First-principles data

Sn5BiSe6 (C2/m), (010) surface, 18.6 Å film | DFT-PBEsol | average DOS within approximately ±0.2 eV of the Fermi level 0.273 states/eV per atom
Zr8NO2, (10-10) slab, thickness ≈ 12 Å, indices referred to the ordered cell, C substituted for the outermost O | DFT-PBEsol | average DOS within approximately ±0.2 eV of the Fermi level 0.758 states/eV per atom
Ta4W5 (I4/mmm) | r2SCAN+SOC | average DOS within approximately ±0.2 eV of the Fermi level 0.585 states/eV per atom
NbNi2(10-10) surface (P6_3/mmc), 12.3-Å-thick slab | HSE03 | average DOS within approximately ±0.2 eV of the Fermi level 0.893 states/eV per atom
D019 Ti3Sn (P63/mmc), (0001) surface, 7.0 Å film | DFT (r2SCAN) | average DOS within approximately ±0.2 eV of the Fermi level 1.666 states/eV per atom
Co2CuSn4 (R-3m), (10-11) surface, 3.5 Å film | DFT-PBEsol (remark: doubtful) | average DOS within approximately ±0.2 eV of the Fermi level 0.844 states/eV per atom
Sr6RhSb2(10-10) surface (P-62m), 22.5-Å-thick slab | r2SCAN+SOC | average DOS within approximately ±0.2 eV of the Fermi level 0.575 states/eV per atom
Co2PtNi8(001) surface (C2/m), 5.4-Å-thick slab | BEEF-vdW | average DOS within approximately ±0.2 eV of the Fermi level 1.371 states/eV per atom | spin polarization ratio near the Fermi energy -70.38 % | largest atomic spin magnetic moment 1.964 Bohr magnetons